Crystal & Space group & System & Functional & Result \\
\hline
In$_{3}$CuPt$_{2}$La$_{3}$ & P$\bar{6}$2m, #189 & - & GAM & density of states N(E) averaged over approximately E$_{F}$ ± 0.2 eV 0.637 states/eV per atom \\
Lu$_{2}$CCl$_{2}$ & P$\bar{3}$m1, #164 & on the lattice of Sc2CCl2 & MACE-MPA-0+D3(BJ) (machine-learned potential) & elastic stiffness constant C$_{44}$ 22.57 GPa; Voigt-Reuss-Hill Poisson ratio ν$_{VRH}$ 0.298 \\